Relaxed structures from a DFT study of CH2N adsorbed on Si/Ti-terminated Ti5Si3(0001)

They can include metastable forms and reference structures, such as a clean host or a free molecule. Learned potentials proposed many of the starting structures, and made any amorphous part.

A slab (CH2NSi36Ti54, net moment 1.4 μB), relaxed in rev-vdW-DF2 with the first 48 atoms held:
94
Lattice="12.894 0 0 -6.447 11.1665 0 0 0 22.5" pbc="T T F"
Si 6.447 0.807 6
Si 2.525 1.458 6
Si 10.369 1.458 6
Ti 0 1.858 6
Ti 4.838 2.793 6
Ti 8.056 2.793 6
Si 0 4.529 6
Si 3.922 5.18 6
Si 8.972 5.18 6
Ti 6.447 5.58 6
Ti -1.609 6.515 6
Ti 1.609 6.515 6
Si 6.447 8.251 6
Si -2.525 8.902 6
Si 2.525 8.902 6
Ti 0 9.303 6
Ti -4.838 10.237 6
Ti 4.838 10.237 6
Ti 4.298 0 7.276
Ti 8.596 0 7.276
Ti -2.149 3.722 7.276
Ti 2.149 3.722 7.276
Ti -4.298 7.444 7.276
Ti 4.298 7.444 7.276
Ti 1.609 0.929 8.552
Ti 11.285 0.929 8.552
Ti 6.447 1.864 8.552
Si 3.922 2.264 8.552
Si 8.972 2.264 8.552
Si 0 2.915 8.552
Ti 4.838 4.651 8.552
Ti 8.056 4.651 8.552
Ti 0 5.586 8.552
Si -2.525 5.987 8.552
Si 2.525 5.987 8.552
Si 6.447 6.637 8.552
Ti -1.609 8.373 8.552
Ti 1.609 8.373 8.552
Ti 6.447 9.308 8.552
Si -3.922 9.709 8.552
Si 3.922 9.709 8.552
Si 0 10.36 8.552
Ti 4.298 0 9.829
Ti 8.596 0 9.829
Ti -2.149 3.722 9.829
Ti 2.149 3.722 9.829
Ti -4.298 7.444 9.829
Ti 4.298 7.444 9.829
Ti -1.586 6.53 11.027
Ti 1.586 6.529 11.026
Ti 0 9.252 11.036
Si 6.447 0.75 11.138
Si 2.541 1.469 11.068
Si 10.352 1.47 11.068
Ti 0 1.817 11.075
Ti 4.862 2.806 11.085
Ti 8.031 2.806 11.084
Si 0 4.489 11.146
Si 3.882 5.204 11.126
Si 9.011 5.204 11.126
Ti 6.447 5.552 11.088
Si 6.447 8.232 11.07
Si -2.555 8.918 11.136
Si 2.554 8.917 11.135
Ti -4.868 10.255 11.081
Ti 4.867 10.255 11.082
Ti 4.23 0.045 12.537
Ti 8.664 0.043 12.536
Ti 2.156 3.655 12.531
Ti 10.738 3.655 12.531
Ti 4.362 7.483 12.536
Ti 8.532 7.482 12.536
Ti 1.625 0.942 13.471
Ti 11.271 0.941 13.47
Ti 6.448 1.914 13.473
Ti 4.854 4.646 13.491
Ti 8.04 4.645 13.49
Si -2.588 5.959 13.496
Si 2.589 5.958 13.496
Ti -1.493 8.323 13.523
Ti 1.492 8.323 13.523
Ti 6.447 9.294 13.471
Si 0 10.47 13.472
Ti 0 5.68 13.612
Si 3.963 2.296 13.738
Si 8.931 2.295 13.736
Si 0 2.893 13.67
Si 6.447 6.592 13.734
Si -3.948 9.726 13.684
Si 3.949 9.727 13.686
N 0.001 7.551 14.598
C -0.003 6.611 15.623
H -0.93 6.481 16.196
H 0.919 6.479 16.202

A slab (CH2NSi36Ti54, net moment 2 μB), relaxed in rev-vdW-DF2 with the first 48 atoms held:
94
Lattice="12.894 0 0 -6.447 11.1665 0 0 0 22.5" pbc="T T F"
Si 6.447 0.807 6
Si 2.525 1.458 6
Si 10.369 1.458 6
Ti 0 1.858 6
Ti 4.838 2.793 6
Ti 8.056 2.793 6
Si 0 4.529 6
Si 3.922 5.18 6
Si 8.972 5.18 6
Ti 6.447 5.58 6
Ti -1.609 6.515 6
Ti 1.609 6.515 6
Si 6.447 8.251 6
Si -2.525 8.902 6
Si 2.525 8.902 6
Ti 0 9.303 6
Ti -4.838 10.237 6
Ti 4.838 10.237 6
Ti 4.298 0 7.276
Ti 8.596 0 7.276
Ti -2.149 3.722 7.276
Ti 2.149 3.722 7.276
Ti -4.298 7.444 7.276
Ti 4.298 7.444 7.276
Ti 1.609 0.929 8.552
Ti 11.285 0.929 8.552
Ti 6.447 1.864 8.552
Si 3.922 2.264 8.552
Si 8.972 2.264 8.552
Si 0 2.915 8.552
Ti 4.838 4.651 8.552
Ti 8.056 4.651 8.552
Ti 0 5.586 8.552
Si -2.525 5.987 8.552
Si 2.525 5.987 8.552
Si 6.447 6.637 8.552
Ti -1.609 8.373 8.552
Ti 1.609 8.373 8.552
Ti 6.447 9.308 8.552
Si -3.922 9.709 8.552
Si 3.922 9.709 8.552
Si 0 10.36 8.552
Ti 4.298 0 9.829
Ti 8.596 0 9.829
Ti -2.149 3.722 9.829
Ti 2.149 3.722 9.829
Ti -4.298 7.444 9.829
Ti 4.298 7.444 9.829
Ti 1.578 6.525 11.032
Ti -0.005 9.265 11.025
Si 6.444 0.747 11.143
Si 2.54 1.47 11.068
Si 10.343 1.475 11.079
Ti -0.005 1.816 11.08
Ti 4.864 2.804 11.086
Ti 8.023 2.8 11.081
Si 0.004 4.482 11.109
Si 3.878 5.202 11.133
Si 9.004 5.203 11.125
Ti 6.437 5.556 11.087
Ti -1.568 6.532 11.073
Si 6.444 8.235 11.064
Si -2.559 8.921 11.126
Si 2.55 8.914 11.125
Ti -4.872 10.257 11.08
Ti 4.861 10.257 11.085
Ti 4.219 0.033 12.536
Ti 8.659 0.012 12.54
Ti 2.137 3.66 12.536
Ti 10.747 3.691 12.533
Ti 4.364 7.487 12.537
Ti 8.522 7.469 12.524
Ti 1.612 0.931 13.463
Ti 11.262 0.944 13.471
Ti 6.446 1.909 13.484
Ti 4.873 4.624 13.484
Ti 8.029 4.63 13.464
Ti 0.039 5.672 13.453
Si 2.609 5.95 13.492
Si -2.604 5.982 13.539
Ti -1.527 8.285 13.507
Ti 1.482 8.298 13.53
Ti 6.443 9.285 13.468
Si -0.013 10.466 13.459
Si 3.953 2.286 13.729
Si 8.939 2.282 13.705
Si -0.004 2.881 13.686
Si 6.446 6.583 13.74
Si -3.961 9.718 13.681
Si 3.951 9.723 13.706
N 0.059 7.524 14.567
C -0.962 6.802 15.162
H -0.755 5.686 15.337
H -1.394 7.146 16.116

A slab (CH2NSi36Ti54, net moment 0.4 μB), relaxed in rev-vdW-DF2 with the first 48 atoms held:
94
Lattice="12.894 0 0 -6.447 11.1665 0 0 0 22.5" pbc="T T F"
Si 6.447 0.807 6
Si 2.525 1.458 6
Si 10.369 1.458 6
Ti 0 1.858 6
Ti 4.838 2.793 6
Ti 8.056 2.793 6
Si 0 4.529 6
Si 3.922 5.18 6
Si 8.972 5.18 6
Ti 6.447 5.58 6
Ti -1.609 6.515 6
Ti 1.609 6.515 6
Si 6.447 8.251 6
Si -2.525 8.902 6
Si 2.525 8.902 6
Ti 0 9.303 6
Ti -4.838 10.237 6
Ti 4.838 10.237 6
Ti 4.298 0 7.276
Ti 8.596 0 7.276
Ti -2.149 3.722 7.276
Ti 2.149 3.722 7.276
Ti -4.298 7.444 7.276
Ti 4.298 7.444 7.276
Ti 1.609 0.929 8.552
Ti 11.285 0.929 8.552
Ti 6.447 1.864 8.552
Si 3.922 2.264 8.552
Si 8.972 2.264 8.552
Si 0 2.915 8.552
Ti 4.838 4.651 8.552
Ti 8.056 4.651 8.552
Ti 0 5.586 8.552
Si -2.525 5.987 8.552
Si 2.525 5.987 8.552
Si 6.447 6.637 8.552
Ti -1.609 8.373 8.552
Ti 1.609 8.373 8.552
Ti 6.447 9.308 8.552
Si -3.922 9.709 8.552
Si 3.922 9.709 8.552
Si 0 10.36 8.552
Ti 4.298 0 9.829
Ti 8.596 0 9.829
Ti -2.149 3.722 9.829
Ti 2.149 3.722 9.829
Ti -4.298 7.444 9.829
Ti 4.298 7.444 9.829
Ti 4.867 2.816 11.025
Ti 8.031 2.815 11.033
Si 6.449 0.779 11.125
Si 2.575 1.49 11.142
Si 10.327 1.485 11.132
Ti 0.003 1.83 11.086
Si -0.003 4.51 11.068
Si 3.888 5.2 11.125
Si 9.014 5.2 11.11
Ti 6.453 5.536 11.072
Ti -1.576 6.541 11.08
Ti 1.574 6.536 11.079
Si 6.442 8.211 11.126
Si -2.553 8.916 11.079
Si 2.537 8.913 11.064
Ti -0.006 9.273 11.084
Ti -4.86 10.262 11.081
Ti 4.853 10.258 11.087
Ti -2.102 3.764 12.536
Ti 2.081 3.774 12.536
Ti -4.27 7.458 12.533
Ti 4.238 7.496 12.524
Ti -2.129 11.106 12.539
Ti 2.144 11.089 12.537
Ti 1.569 0.908 13.484
Ti 11.325 0.913 13.484
Ti 6.447 2.013 13.53
Si 3.822 2.222 13.459
Si 9.044 2.211 13.492
Ti 4.954 4.626 13.506
Ti 8 4.576 13.454
Ti -0.002 5.582 13.463
Si 6.41 6.71 13.535
Ti -1.633 8.386 13.47
Ti 1.626 8.389 13.467
Ti 6.451 9.344 13.463
Si -0.004 2.878 13.729
Si -2.498 6.008 13.687
Si 2.496 6.016 13.681
Si -3.954 9.728 13.706
Si 3.968 9.737 13.74
Si 0.002 10.329 13.705
N 6.404 3.632 14.567
C 6.513 4.879 15.162
H 7.58 5.26 15.341
H 5.992 5.079 16.112
